First-principles data

When Tl3PaGe2Te6 (C2/m) is calculated with r2SCAN+rVV10, the electron density of states mass is 11 m_e, the effective density of conduction states at 300 K is 8.6e+20 per cm³, the distance to the next conduction band is 0.01 eV, the hole mass is 0.67 m_e, the hole density of states mass is 0.68 m_e and the effective density of valence states at 300 K is 1.4e+19 per cm³.